Computed values

- Pca2₁ Hf0.5Zr0.5O2 with 6.25% C on the cation sites, stress-free, one quasi-random Hf15Zr15C2O64 cell, single domain, axis 1 the long one and 3 along the polarization as counted from fluorite: DFT-LDA (remark: not checked against measurements) piezoelectric constant e33 -0.87 C/m², piezoelectric constant e31 -0.90 C/m², piezoelectric constant e32 -1.04 C/m², piezoelectric constant e15 -0.12 C/m², piezoelectric constant e24 0.57 C/m²